Simulation summary

Formula, Symmetry, Theory, Electron band mass [m0]
TlAg2CsCl4, P2/m, GGA-PBEsol, 0.51
SnSrF6, P312, HLE17, 1.09